TiAlB4 (space group P6/mmm), 1 + 1 superlattice by r2SCAN -> enthalpy of formation -0.5 eV atom⁻¹